## cristobalite-like GeSe2 (I-42d), O on Se's site
hybrid DFT (HSE06) results
nearest-neighbour distance dNN of O (neighbour: Ge), charge 0: 1.79 Å
displacement of O from the lattice site in charge state 0: 0.75 Å
nearest-neighbour distance dNN of O (neighbour: Ge), charge -2: 1.79 Å
displacement of O from the lattice site in charge state -2: 0.72 Å